Computed values

Q: What does r2SCAN meta-GGA give for InGaAl2O6 (R3) (+3% uniaxial strain along [11-20])?
A: The effective mass of electrons is 0.31 m₀.

Task: estimate the SevenNet-0 (machine-learned potential) result for ordered Mo₀.₂₅W₀.₇₅ (P2/m).
Answer: formation enthalpy -0.03 eV per atom

Task: estimate the PET-OMat-S (machine-learned potential) result for Ba₂LaNbO₆ (C2/m) (+0.75% (010) biaxial strain).
Answer: energy difference ΔE with respect to the unstrained lattice 1.209 meV atom⁻¹ and mean in-plane normal stress in the tension-positive convention 1.520 GPa

Task: estimate the MACE-MPA-0 (machine-learned potential) result for ordered Sn₀.₅Si₀.₅O₂ (P2).
Answer: volume 14.8 Å3/atom